Computed values

Calculations on the neutral Va_V defect (next to 2 Pd and 12 V) in PdV7 (space group I4/mmm) (supercell of 32 atoms) with r2SCAN yield a mean outward shift of the defect site's first shell of neighbours of -0.021 Å and a largest shift of a host atom of 0.111 Å.